Computed values

monoclinic NiAlLa<sub>2</sub>O<sub>6</sub> (C2/m, #12)
functional: MS-PBEl
calculated E<sub>g</sub>: 0.46 eV

rhombohedral In<sub>2</sub>PAs (R3m, #160), biaxially strained by +2% in the (0001) plane
functional: PBEsol+D3
remark: doubtful: the gap is so narrow that the bands may be crossed or inverted
calculated E<sub>g</sub>: 0.05 eV

monoclinic AuBaO<sub>2</sub> (C2/m, #12)
functional: HSE06
calculated E<sub>g</sub>: 2.72 eV

monoclinic NbTaIn<sub>2</sub>O<sub>8</sub> (P2, #3), biaxially strained by +0.75% in the (010) plane
functional: r²SCAN
calculated E<sub>g</sub>: 3.87 eV

orthorhombic ZnCuSr<sub>2</sub> (Amm2, #38)
functional: HISS+SOC
calculated E<sub>g</sub>: 0.00 eV

pyrite-type cadmium peroxide, biaxially strained by -3.6% in the (110) plane
functional: HSE06
calculated E<sub>g</sub>: 3.06 eV

CuAlF4 (I-4)
functional: HSE06
remark: doubtful: it relaxed to a cell whose proportions differ from the given one's by over 8%
calculated E<sub>g</sub>: 3.18 eV

Rb2SF4Cl2 (I4/mmm), on the lattice of Cs2SF4Cl2
functional: HSE06
calculated E<sub>g</sub>: 3.20 eV

InGa2P3 (Cc)
functional: SCAN+rVV10
calculated E<sub>g</sub>: 1.70 eV

Ta7Pt (I4/mmm), -1% uniaxial strain along [100]
functional: r²SCAN
calculated E<sub>g</sub>: 0.00 eV

orthorhombic AuRbCsP (Ama2, #40)
functional: DSH
calculated E<sub>g</sub>: 2.03 eV

trigonal Cd<sub>3</sub>ZnSTe<sub>3</sub> (P3m1, #156)
functional: PBE0+SOC
calculated E<sub>g</sub>: 1.23 eV